First-principles data

Within HSE06, the Pd-In compound PdIn2 [Fm-3m] is found to have a volume of 21.9 Å³ per atom. GaAl2BN4 [I-42m] was studied in PET-MAD-S 1.6 (machine-learned potential), where its elastic constant C44 equals 206.3 GPa, its Poisson's ratio (Hill average) equals 0.225, its Vickers hardness (empirical estimate) equals 22.76 GPa, its longitudinal speed of sound in a polycrystal equals 10.01 km/s, its transverse speed of sound in a polycrystal equals 5.962 km/s and its elastic Debye temperature equals 933.5 K. Within PET-OMat-S+D3(BJ) (machine-learned potential), SnCl3Br [Pmn21] (at p = 3 GPa) is found to have a lowest optical phonon at the zone centre (negative if imaginary) of 40.30 cm⁻¹. calcium thallium iodide (CaTl2I4) [C2/m] was studied in WC, where its theoretical smallest direct gap equals 2.664 eV.